When the B–Mg complex (B$_\text{Ga}$–Mg$_\text{Ga}$) in wurtzite gallium(III) nitride (P6$_3$mc) (charge -1, C1 symmetry, local vibrational mode: the 8th highest of 8, in a phonon gap) is calculated with DFT (r2SCAN), the polar angle θ of the displacement relative to c (defect B) is 42 deg.

When the C–O complex (C$_\text{Al}$–O$_\text{i}$) in sapphire (aluminium oxide) (charge +1, C1 symmetry, local vibrational mode: the 4th highest of 4) is calculated with DFT (r2SCAN), the polar angle θ of the displacement relative to c (defect O) is 72 deg.